With r2SCAN on r2SCAN+rVV10 geometries, we obtain for a surface O atom (bonded to O and 3 La; 1.4 Å below the adsorbate-free surface's top heavy atom) beside reacted SF6 (split into F4S (on La) and 2 × F (on La)) on clean hexagonal La2O3(0001) (adsorption density 0.83 nm⁻²) (remark: other products may be lower) an initial-state Bader charge of O (no core hole) of -0.76 e.
Calculations on Ti on Hf's site next to interstitial F in monoclinic HfO2 (P21/c) (charge -1, atom: O with 3 Hf at 2.10 to 2.19 Å and 1 Ti at 2.49 Å, 2.5 Å from the defect) with r²SCAN yield a ground-state partial charge on oxygen from Bader analysis of -1.32 e and an O Bader charge variation ΔQ with respect to the perfect lattice of 0.03 e.
Calculations on Zr-site Sc paired with O-site F (Sc_Zr–F_O) in monoclinic zirconia (defect charge 0, O site with CN = 3, host d(O–Zr) = 2.05–2.16 Å) with r²SCAN yield a net Bader charge of one oxygen atom located 2.2 Å from the center of the defect, for the lower-valued of 2 kinds of site there of -1.35 e, a mean Bader charge on the 2 O atoms in the higher-valued of 2 groups at 2.2 Å from the defect centre of -1.29 e, an O Bader charge (one atom, 2.6 Å from the defect center) of -1.36 e, an O Bader charge (one atom, 2.8 Å from the defect center) of -1.35 e, a Zr Bader charge (one atom, 2.8 Å from the defect center) of 2.67 e and a Zr Bader charge (one atom, 3.1 Å from the defect center) of 2.66 e.
With r2SCAN on r2SCAN+rVV10 geometries, we obtain for a surface O atom (bonded to H and Si, and to Al of the adsorbate; donating an H bond to O; level with the adsorbate-free surface's top heavy atom) beside intact adsorbed AlMe3 on α-quartz SiO2(10-10) with 7.6 vicinal ≡Si-OH per nm² (adsorption density 0.76 nm⁻²) an initial-state Bader charge of O (no core hole) of -1.58 e and a Bader charge of O with the core hole (hole charge included) of -0.93 e.
With r2SCAN on r2SCAN+rVV10 geometries, we obtain for an O atom (bonded to H and C, and to Al of the surface; donating an H bond to O) of intact adsorbed MeOH on hydroxylated α-Al2O3(0001) surface with 5.1 terminal and 5.1 bridging OH groups per nm² (adsorption density 0.73 nm⁻²) (remark: a bond of the surface opens) an initial-state Bader charge of O (no core hole) of -1.29 e, a Bader charge of O with the core hole (hole charge included) of -0.81 e and a Bader electrons gained by the adsorbate upon core-hole creation (overestimates the charge transfer) of 0.17.